First-principles data

formula	symmetry	method	average interband contribution to Im(ε) in the 800–2500 nm range
La2IrPdGe4	Amm2	DFT (r2SCAN)	27
H2 Na1 Pd3	Cmmm	DFT (r2SCAN)	16
HfZr2Al	P4/mmm	DFT (r2SCAN)	50
Ca2 Ge3 Mg1 Zn4	P4̄m2	DFT (r2SCAN)	17
Co1 Ga5 Zr3	P6̄2m	DFT (r2SCAN)	20
B6 Ti2 Zr1	P6/mmm	DFT (r2SCAN)	35
Cu1 Si4 Zr2	Cmcm	DFT (r2SCAN)	33
Y2Ni2Ge3	Cmcm	DFT (r2SCAN)	25
ordered LaNi₂As₀.₅P₁.₅	P4̄m2	DFT (r2SCAN)	31
Cu1 Ni2 Zn1	P4/mmm	DFT (r2SCAN)	43
HoIr3B2	P6/mmm	DFT (r2SCAN)	31
Au2 Cu3 Sr1	P6/mmm	DFT (r2SCAN)	26
Zr2Ru5B2Sb	P4/mbm	DFT (r2SCAN)	13
Cr1 Ni1 Pt1 V1	Pmmm	DFT (r2SCAN)	39
Ru2 Ti3 Zn1	P4/mmm	DFT (r2SCAN)	32
C1 In1 Ru1 Y2	P4/mmm	DFT (r2SCAN)	21
Er1 Ge1 Ni1	Pnma	DFT (r2SCAN)	18
SrTiRh	P4/nmm	DFT (r2SCAN)	21
BaMg2PtIn	I4mm	DFT (r2SCAN)	36
C1 Ti3 Zn1	C2/m	DFT (r2SCAN)	33
ScTaSbO6	P42nm	DFT (r2SCAN)	3.3
TiPt3Ga	C2/c	DFT (r2SCAN)	34
C1 In1 Ti2	R3̄m	DFT (r2SCAN)	27
LiPd3Ga	Cmcm	DFT (r2SCAN)	29
Al9 Pt3 Sr1	R32	DFT (r2SCAN)	22
Sr2AgAl7	P-4m2	DFT (r2SCAN)	29
Al2 Fe1 Pd1	P4/mmm	DFT (r2SCAN)	21
Cu4 Si4 Tm3	Immm	DFT (r2SCAN)	19
HfNiPd2	P4/mmm	DFT (r2SCAN)	8.7
C6 Ta1 Ti5	C2/m	DFT (r2SCAN)	9.1
NbCoAl5	P4/mmm	DFT (r2SCAN)	16
Ge4 La2 Mg1 Ni3	P4̄m2	DFT (r2SCAN)	24